{"compound": "In₃AsSb₂", "space_group": "P3m1, no. 156", "system": "(0001) in-plane biaxial strain of +1%", "method": "GGA-PBEsol", "average volume per atom [Å3/atom]": 32.9}